First-principles data

a-InGaZnO4 model prepared by cooling at 3 K/ps, Ga atom (bonded to 4 O; 2.96 Å from the defect) at interstitial H (charge -1; as H on metal; nearest metals Zn at 1.5 Å, Ga at 2.5 Å, Ga at 2.7 Å, In at 2.9 Å and Ga at 3.0 Å) | HSE06 on r2SCAN geometries (remark: such values missed their lab check; a learned potential made the glass; usually not the lowest form at this charge; includes a lasting rearrangement of the glass) | quadrupole coupling C_Q of ⁷¹Ga: -13.5 MHz